r2SCAN gives TaCuO3 (R-3c) a clamped-ion permittivity ε_∞ computed with the r2SCAN functional of 8.16.
r2SCAN predicts that LaAsO3 (P21/m) has a clamped-ion permittivity ε_∞ computed with the r2SCAN functional of 4.59.
r2SCAN gives BaSbO2Cl (Cmcm) a clamped-ion permittivity ε_∞ computed with the r2SCAN functional of 3.83.
In the lab, TiO2 (rutile, P42/mnm) shows an electronic permittivity of 7 (single crystal, direction not clearly stated). r2SCAN gives brookite titania (Pbca) a clamped-ion permittivity ε_∞ computed with the r2SCAN functional of 6.37.
r2SCAN gives Cs2SnO12H6 (caesium hexahydroperoxostannate) (P-3) a clamped-ion permittivity ε_∞ computed with the r2SCAN functional of 2.72.
r2SCAN predicts that AuBiO2 (R-3m) has a clamped-ion permittivity ε_∞ computed with the r2SCAN functional of 6.25.
r2SCAN gives elpasolite-type N2H8NaGaF6 a clamped-ion permittivity ε_∞ computed with the r2SCAN functional of 2.10.
r2SCAN predicts that Hf(CN2)2 (hafnium carbodiimide) (Pbcn) has a clamped-ion permittivity ε_∞ computed with the r2SCAN functional of 4.10.
r2SCAN predicts that LiC6O5N2H5 (P21/m) has a clamped-ion permittivity ε_∞ computed with the r2SCAN functional of 2.80.
r2SCAN predicts that SrHf4N6 (Cmcm) has a clamped-ion permittivity ε_∞ computed with the r2SCAN functional of 8.42.
r2SCAN gives ordered AlSb0.75As0.25 (P-43m) a clamped-ion permittivity ε_∞ computed with the r2SCAN functional of 9.79.
r2SCAN gives ordered Cd0.2Zn0.8Se0.8S0.2 (Imm2) a clamped-ion permittivity ε_∞ computed with the r2SCAN functional of 6.26.
r2SCAN predicts that Ag2BaGeS4 (I-42m) has a clamped-ion permittivity ε_∞ computed with the r2SCAN functional of 6.09.
r2SCAN gives M'-YTaO4 (P2/c) a clamped-ion permittivity ε_∞ computed with the r2SCAN functional of 4.32.
r2SCAN predicts that Ba2Si5N8 (Pmn21) has a clamped-ion permittivity ε_∞ computed with the r2SCAN functional of 4.61.
r2SCAN gives ordered ZnSe0.75S0.25 (R3m) a clamped-ion permittivity ε_∞ computed with the r2SCAN functional of 6.16.